formula & symmetry & method & single-layer work function Φ [eV] & net magnetic moment of the monolayer [μB per formula unit] & geometric thickness of one layer (without vdW radii) [Å] & single-layer strain on separation from the parent crystal [%] & stacking period per layer in the parent crystal [Å] & shortest interatomic distance between layers [Å] \\
\hline
CoPtS4 & C2/m & r²SCAN+rVV10 & 6.34 & 1 & 2.54 & -2.1 & 4.76 & 3.04 \\